HSE06 predicts that Be1 Hg3 S3 Te1 (R3m, #160) has a hole mass (harmonic mean over directions) of 0.838 m_e and an energy of mixing from BeHg3Te4 and BeHg3S4 in the P-43m structure of 22.95 meV/atom.